DFT results

Pd₂NiSe₄ (Imma) / HSEsol / density of states within about 0.4 eV of the Fermi level: 0.382 states/eV per atom
CoPd₂Ni (R3m) / PET-OMat-S (machine-learned potential) (remark: without LO-TO splitting) / highest zone-center phonon: 270 cm⁻¹
W2Cr2CN3 (P-6m2) / DFT-PBEsol / formation energy: -0.4 eV per atom
Mg₂CuAl (P6₃/mmc) / EAM (force field) / lowest optical phonon at the zone centre (negative if imaginary): 32.21 cm⁻¹
D019 Fe₃Ge(101̄0) (P6₃/mmc), film thickness 13.1 Å / DFT-r2SCAN / density of states within about 0.2 eV of the Fermi level: 0.557 states/eV per atom / spin polarisation near the Fermi level: -26.91 % / largest spin moment on one atom: 2.740 μB
ZnPbF₆ (R3̄) / HISS+SOC / calculated band gap: 5.0 eV
Ca2NiC2 (P-3m1), (010) surface, 4.4 Å film / vdW-DF-C09 / work function: 1.4 eV
Ti₁₀B₃C₃Si₄ (P2/m) / rMS-RPBEl (remark: doubtful: it includes the strain energy of another functional's geometry) / formation energy: -0.7 eV per atom
YZnGa3 (I4mm), (100) surface, 12.5 Å film / DFT-PBEsol / work function: 4.1 eV
Ti6CO2 (Pnnm), (001) surface, 17.8 Å film / DFT-PBEsol / density of states within about 0.2 eV of the Fermi level: 0.782 states/eV per atom
Mg2Rh (I4/mmm), (110) surface, 11.2 Å film / DFT-HSE06 / calculated band gap: 0.0 eV
LaRh₂B₂N (I4/mmm) / MS-PBEl / density of states within about 0.4 eV of the Fermi level: 0.166 states/eV per atom
VPdAg (C2/c) / HISS / density of states within about 0.4 eV of the Fermi level: 0.479 states/eV per atom
MgSc₄Ag(101) (P4/mmm), film thickness 12.6 Å / r2SCAN-L (remark: doubtful: it includes the strain energy of another functional's geometry) / surface energy: 1.3 J/m²
Pt₆Cu₅Sb(001) (Immm), film thickness 17.8 Å / DFT-HSE06 / density of states within about 0.2 eV of the Fermi level: 0.319 states/eV per atom
Co₂Ni₃Ru₃Ge₂Si₆ (P1) / MACE-MPA-0 (machine-learned potential) / energy of mixing from CoNi3GeSi3 and CoRu3GeSi3 in the R3 structure: -5.047 meV/atom